Calculated properties

Formula; Symmetry; System; Functional; E_f [eV]
Ta6W5Mo; Immm; neutral Ta vacancy (next to 1 Mo and 7 W), 24-atom cell, from the pure elements; DFT (PBEsol); 5.1